Computed values

Q: What does DFT (r2SCAN) give for tetragonal Rb$_{2}$HfClBr$_{5}$ in I4mm (remark: without LO-TO splitting)?
A: The highest Γ-point phonon frequency is 292 cm^-1.

Q: What does DFT-PBEsol give for Ir4RhAl5 in P4/m (remark: without LO-TO splitting)?
A: The highest Γ-point phonon frequency is 393 cm^-1.

Task: estimate the DFT-PBEsol result for tetragonal HfCuCd in P4/nmm (remark: without LO-TO splitting).
Answer: highest Γ-point phonon frequency 199 cm^-1

Task: estimate the HISS+SOC result for La2GaAl2Ge in P-6m2 (remark: without LO-TO splitting).
Answer: highest Γ-point phonon frequency 360 cm^-1